Calculated properties

Formula  Symmetry  System  Theory  Remark  Result  experiment
Hf1 In1 Pd1  P6₃/mmc  -  DFT (PBEsol)  -  ρλ product along [001] 5.148 10⁻¹⁶ Ω m²  -
TeI3  Cm  on the lattice of TeBr3  rVV10  -  softest optical mode frequency at q = 0 (negative if unstable) 35.91 cm⁻¹  -
SrCaSn2O6  Imm2  on the lattice of SrPbSn2O6  DFT (PBEsol)  -  calculated VBM–CBM gap 1.8 eV  -
Co1 Pt3  C2/m  +2.4% isotropic strain within the (001) plane  PBEsol+DMFT  -  largest long-lived d-shell local moment in the paramagnetic state 1.796 Bohr magnetons; maximum equal-time d-shell moment 1.983 Bohr magnetons  -
NaAgYInI6  R3  -  MN15  -  calculated minimum direct band gap 4.757 eV  -
Mg5 S4 Te1  I4̄m2  -  SCAN+rVV10  -  effective mass of electrons 0.31 mₑ  -
Nb1 W3  Pmm2  -  SevenNet-0 (machine-learned potential)  -  bulk elastic modulus 289 GPa  -
As1 La6 P3 Se2  C2  +1.6% isotropic strain within the (100) plane  DFT (PBEsol)  -  softest optical mode frequency at q = 0 (negative if unstable) 88.97 cm⁻¹  -
Mo1 Pt2  I4/mmm  -  r2SCAN meta-GGA  -  crystallographic density D_x 17.34 g/cc; average nearest-neighbour interatomic distance 2.740 Å; cell parameter a 3.356 Å; length of lattice vector c 8.264 Å; mean Mo-site bond distance (CN = 10) 2.745 Å  -
B1 Ga1 Nb2  Cm  -  HISS  -  average volume per atom 15 Å³/atom  -
Ba1 La1 Nb2 O6  P4/mmm  -  vdW-DF-cx  -  average DOS within approximately ±0.2 eV of the Fermi level 0.361 states/eV per atom  -
Mg1 S4 Tl2  R3̄m  -  r²SCAN+D3(BJ)  -  calculated VBM–CBM gap 0.7 eV  -
Ge1 Si4 Sn1  Cm  -  PET-OMat-S (machine-learned potential)  -  softest optical mode frequency at q = 0 (negative if unstable) 84.72 cm⁻¹; lattice thermal conductivity at 300 K, averaged over x, y and z 30.09 W/m-K; average κ_L at 300 K (isotopically pure) 32.82 W/m-K  -
SeOF₂ (selenium oxydifluoride)  Pca2₁  under 8 GPa  HSE06+D3(BJ)  -  calculated VBM–CBM gap 4.8 eV  -
CsCl (caesium chloride)  P6₃/mmc  -  HSE06 hybrid DFT  -  calculated minimum direct band gap 6.118 eV  CsCl (CsCl type, Pm-3m): band gap 8.3 eV (mostly low-temperature values)
Ag3 Au1  I4/mmm  -  HSE06 hybrid DFT  -  softest optical mode frequency at q = 0 (negative if unstable) 88.46 cm⁻¹  -
MgHgS2  C2/m  -  SG4  without LO-TO splitting  maximum zone-center phonon frequency (no LO-TO splitting) 352 cm⁻¹  -
Au1 Cd2 Ga1 Te4  I4̄2m  -  rSCAN  doubtful: it includes the strain energy of another functional's geometry  formation energy from the elements -0.4 eV/atom  -
Ag2 Au3 Sr1  P6/mmm  -  DFT (PBEsol)  -  bulk resistivity at room temperature 11 μΩ·cm  -
Cs1 Na2 O6 Rb1 Ti2  Amm2  +2.4% [100] uniaxial strain  r2SCAN meta-GGA  -  average volume per atom 16 Å³/atom  -
Li₃PO₄ (trilithium phosphate)  P4̄3m  -  r2SCAN meta-GGA  -  crystallographic density D_x 1.582 g/cc; average nearest-neighbour interatomic distance 1.721 Å; cell parameter a 4.953 Å; avg. 1NN shell distance (O site) 1.539 Å  Li3PO4 (lithiophosphate, Pmn21): density 2.479 g/cm³ (X-ray density from cell)
Br3 Cd1 Cl3 P1 Rb1  P1  -  DFT (PBEsol)  without LO-TO splitting  maximum zone-center phonon frequency (no LO-TO splitting) 405 cm⁻¹  -
Cu3 Mg1 S2 Te2  R3m  -  DFT (PBEsol)  -  calculated VBM–CBM gap 0.0 eV  -
Co1 Ge4 Pd1  R3̄m  -  DFT (PBEsol)  -  bulk elastic modulus 124 GPa  -